DFT results

## B2H6 adsorbed on bare θ-TaN(0001), ending in Ta, coverage 1.12 per nm², reacted: split into BH (on Ta), 3 × H (on Ta) and BH2 (on Ta), 5 B-H bonds opened
r²SCAN+rVV10 results
remark: the surface is metastable, as it has a lower form
nonlocal dispersion component of E_ads: -0.40 eV